Computed values

magnesium mercury zinc selenide Mg2HgZn2Se5 (No. 160), (11-20)-oriented surface, film 8.3 angstroms in thickness
functional: HSE06
computed band gap: 2.53 eV

calcium manganese rhodium phosphide CaMnRhP2 (No. 119), (100)-oriented surface, film 7.9 angstroms in thickness
functional: r²SCAN
density of states within about 0.2 eV of the Fermi level: 0.473 states/eV per atom
spin polarisation near the Fermi level: -10.21 %
largest spin moment on one atom: 3.270 μB

6H-ZnS (P63mc), Si substituting for S (site 1 of 3), 1 in 24
functional: LDA
remark: doubtful: it includes the strain energy of another functional's geometry
substitution energy: 4.57 eV

HfTiSe4 (P-3m1), Nb substituting for Hf, 1 in 6
functional: r2SCAN+D3(BJ)
lattice constant a: 3.629 Å
lattice constant c: 24.42 Å
mean distance from the doped site to its 6 nearest neighbours: 2.613 Å
change in volume per atom: -1.463 %

iron nickel telluride Fe2NiTe2 (No. 72), nanosheet, 1 layer thick
functional: r2SCAN+D3(BJ)
magnetic moment: 1.41 μB per atom

Cs2AgCuO4 (Amm2), (010) surface, 13.0 Å film
functional: HSE06
computed smallest direct gap: 2.912 eV

francium thallium chloride FrTl2Cl3 (No. 139), (100)-oriented surface, film 7.0 angstroms in thickness
functional: PBEsol
electron affinity: 2.65 eV

LiSr2RuO6 (I4/m)
functional: PBEsol
remark: doubtful
elastic constant C44: 27.81 GPa
Poisson's ratio (Hill average): 0.332
longitudinal speed of sound in a polycrystal: 5.210 km/s
transverse speed of sound in a polycrystal: 2.616 km/s
elastic Debye temperature: 385.0 K